DFT results

- Cd2MgS3(100) surface (Cmc2_1), 12.2 Å film: HSE06 calculated E_g^dir 3.220 eV
- CuPt2Ti(110) surface (P4/mmm), 4.6 Å film: GGA-PBEsol γ_surf 1.64 J m⁻²
- breyite (CaSiO3) (P-1): evGW0@r²SCAN calculated widest gap in the density of states around E_F 7.682 eV, calculated HOMO-LUMO gap 7.682 eV
- Ni4W(101) surface (I4/m), 6.0 Å film: GGA-PBEsol electron work function 4.91 eV
- Cu2GeTe3 (Cm), Be substituting for Ge, 1 in 5: GGA-PBEsol substitutional energy -0.54 eV
- PbZnF6(10-10) surface (R-3), 4.6 Å film: sX-LDA (remark: doubtful: it includes the strain energy of another functional's geometry) γ_surf 0.72 J m⁻²
- Ti5Te(100) surface (Cmmm), 8.1 Å film: HSE06 (remark: doubtful: it includes the strain energy of another functional's geometry) γ_surf 1.61 J m⁻²
- Pt4Ni5 (C2/m): GGA-PBEsol (remark: without LO-TO splitting) highest-frequency Γ mode without LO–TO splitting 235 cm⁻¹
- enargite-type Cu3SbS4, substitutional P on the Sb site, 1 in 4: SOGGA electronic density of states near the Fermi level (within about 0.4 eV) 0.191 states/eV per atom
- TiMgF6 (Fm-3m), substitutional Bi on the Mg site, 1 in 4: v2-sregTM total magnetic moment per cell 1 μ_B, maximum spin magnetic moment on a single atom 0.305 μ_B
- Y3ZnGa3Ge2 (P-62m), (10-10) surface, 18.3 Å film: HISS electron work function 3.00 eV
- Cs2TaOCl5 (I4mm): HSE06 calculated widest gap in the density of states around E_F 4.082 eV, calculated HOMO-LUMO gap 4.082 eV
- AlPt6Mg5 (Immm), neutral Mg vacancy (site 1 of 3), 24-atom cell: r²SCAN+SOC electronic density of states near the Fermi level (within about 0.4 eV) 0.226 states/eV per atom
- Ag5Y2Mg (I4/mmm), neutral Ag vacancy (next to 8 Ag, 2 Mg and 4 Y), 32-atom cell, from the pure elements: SevenNet-l3i5 (machine-learned potential) formation energy E_f 0.86 eV
- VCoSi (R-3m), (11-20) surface, 5.6 Å film: r²SCAN+rVV10 (remark: doubtful: it includes the strain energy of another functional's geometry) γ_surf 2.25 J m⁻²
- Al8Ir2W (Immm): r²SCAN+SOC electronic density of states near the Fermi level (within about 0.4 eV) 0.245 states/eV per atom